Calculations on diffusion of the interstitial F along the Σ5 (310)[001] symmetric tilt grain boundary in L12 Al3Sc with r2SCAN (remark: not checked against measurements) yield a segregation energy from the same defect in bulk Al3Sc (negative if bound) of -1.45 eV.

With RPBE, we obtain for diffusion of the interstitial O along the coincidence interface of Al3Sc(111) with N-terminated wurtzite AlN(000-1) (near-coincidence 4:13 cell, rotated through 13.9°, AlN layer under 3.2% and 3.2% in-plane strain) (remark: the same calculation in r2SCAN missed its lab check; an idealized interface) a segregation energy from the same defect in bulk Al3Sc (negative if bound) of -1.64 eV.

With r2SCAN, we obtain for diffusion of the interstitial O along the coincidence interface of Al3Sc(111) with N-terminated TiN(111) (matched at 1:4 surface cells, rotated by 0°, TiN strained by -3.4% and -3.4%) (remark: this method missed its lab check; an idealized interface) a segregation energy from the same defect in bulk Al3Sc (negative if bound) of -1.09 eV.

Calculations on diffusion of the pair of substitutional Cl and a vacancy on Al sites along the coincidence interface of Al3Sc(111) with O-terminated α-quartz SiO2(0001) (near-coincidence 3:4 cell, rotated through 30°, SiO2 layer under 1.7% and 1.7% in-plane strain) with r2SCAN (remark: this method missed its lab check; an idealized interface; a lower structure may exist) yield a segregation energy from the same defect in bulk Al3Sc (negative if bound) of -4.73 eV.

Calculations on diffusion of the interstitial O along the coincidence interface of Al3Sc(111) with Ti(0001) (1:4 coincidence cell, rotation angle 0°, Ti strained by -1.6% and -1.6%) with r2SCAN (remark: this method missed its lab check; an idealized interface; the defect probably lies lower away from the interface) yield a segregation energy from the same defect in bulk Al3Sc (negative if bound) of -1.57 eV.